{"formula": "U2Ir2Sn", "sg": "P4/mbm", "case": "neutral vacancy on the U sublattice (V(U)), cell size N_atoms = 30", "xc": "rVV10", "density of states within about 0.4 eV of the Fermi level [states/eV per atom]": 1.865, "spin polarisation near the Fermi level [%]": 33.58, "net spin moment of the cell [μB]": 7.718, "largest spin moment on one atom [μB]": 0.961}
{"formula": "Li2SOH2", "sg": "Pmn21", "xc": "GGA-PBEsol", "hole mass (harmonic mean over directions) [m_e]": 0.847, "shear modulus (Hill average) [GPa]": 11.14, "Young's modulus (Hill average) [GPa]": 30.04, "highest zone-centre vibration of the computed cell [cm⁻¹]": 3584, "energy of mixing from LiOH and LiSH in the Ama2 structure [meV/atom]": 22.19, "Poisson's ratio (Hill average)": 0.348}
{"formula": "Ti4Nb4Ir", "sg": "I4/mmm", "case": "(100) surface, 9.6 Å film", "xc": "GGA-PBEsol", "work function [eV]": 3.61}
{"formula": "SrSb2 (010) surface", "sg": "P21/m", "case": "film thickness 6.5 Å", "xc": "HSE", "computed band gap [eV]": 0.00}
{"formula": "Ru2AlSi", "sg": "P4/mmm", "case": "Pt at the Ru position (Pt(Ru)), 1/16 substitution", "xc": "GGA-PBEsol", "remark": "doubtful", "density of states within about 0.4 eV of the Fermi level [states/eV per atom]": 0.325}
{"formula": "La2RhZn3", "sg": "Pmm2", "xc": "OFR2", "density of states within about 0.4 eV of the Fermi level [states/eV per atom]": 0.753}
{"formula": "TiCoSi", "sg": "P-62m", "case": "Fe at the Co position (Fe(Co)), 1/9 substitution", "xc": "MACE-MPA-0 (machine-learned potential)", "substitution energy [eV]": 0.10}
{"formula": "La2PbCl2", "sg": "P-3m1", "xc": "HSE06+D3(BJ)", "computed widest gap near the Fermi level [eV]": 0.720, "computed gap between filled and empty levels [eV]": 0.720}
{"formula": "Cs2OsCl5Br (100) surface", "sg": "I4mm", "case": "film thickness 3.6 Å", "xc": "r²SCAN", "ionization potential [eV]": 5.29}
{"formula": "Mn2CoB2", "sg": "Cmmm", "case": "Ni at the Co position (Ni(Co)), 1/6 substitution", "xc": "HSE", "substitution energy [eV]": -0.31}
{"formula": "Ti4Ir2Co", "sg": "R-3m", "case": "neutral Ti vacancy (7-fold site), 28-atom cell", "xc": "BEEF-vdW", "remark": "doubtful", "net spin moment of the cell [μB]": 0.251}
{"formula": "LaHfAu2Ga2", "sg": "Amm2", "case": "neutral Au vacancy, 24-atom cell, from the pure elements", "xc": "AM05", "remark": "doubtful: it includes the strain energy of another functional's geometry", "defect formation energy [eV]": 2.37}
{"formula": "TiV2Ru (110) surface", "sg": "F-43m", "case": "film thickness 6.4 Å", "xc": "r²SCAN", "computed band gap [eV]": 0.00}
{"formula": "Sr3VPO8", "sg": "R3m", "xc": "HSE", "computed band gap [eV]": 5.42}
{"formula": "omega-phase titanium", "case": "substitutional As dopant (As(Ti)) (11-fold site), 1/36 substitution", "xc": "GGA-PBEsol", "substitution energy [eV]": -1.50}
{"formula": "Pt2NiAl3", "sg": "R3m", "xc": "GGA-PBEsol", "density of states within about 0.4 eV of the Fermi level [states/eV per atom]": 0.501, "shear modulus (Hill average) [GPa]": 20.28, "Young's modulus (Hill average) [GPa]": 58.15, "elastic constant C11 [GPa]": 165.4, "elastic constant C12 [GPa]": 135.9, "elastic constant C13 [GPa]": 128.9}
{"formula": "Mg4ZnCdO6", "sg": "Pm", "xc": "optPBE-vdW", "remark": "doubtful", "hole mass (harmonic mean over directions) [m_e]": 1.330}
{"formula": "Rb2Co2NiS4 (110) surface", "sg": "Fmmm", "case": "film thickness 9.8 Å", "xc": "vdW-DF2", "ionization potential [eV]": 4.00}
{"formula": "Co8Pd", "sg": "I4/mmm", "xc": "r²SCAN", "lattice constant a [Å]": 7.587, "lattice constant c [Å]": 3.549}
{"formula": "AgAsO2", "sg": "C2", "xc": "GGA-PBEsol", "bulk modulus [GPa]": 50}
{"formula": "Cd2GeSe4", "sg": "I-42m", "xc": "r2SCAN+rVV10", "mean electron mass [electron masses]": 0.18}
{"formula": "ZrPtSe4", "sg": "C2/m", "case": "neutral Pt self-interstitial (Pt(i)), cell size N_atoms = 36", "xc": "r2SCAN+D3(BJ)", "largest shift of a host atom [Å]": 0.267}
{"formula": "ZrI2Cl", "sg": "Ama2", "xc": "r2SCAN+D3(BJ)", "lattice constant a [Å]": 6.340, "lattice constant b [Å]": 7.298, "lattice constant c [Å]": 12.39}
{"formula": "CsC2N5", "sg": "C2/c", "case": "(001) surface, 15.0 Å film", "xc": "LDA", "electron affinity [eV]": 2.44}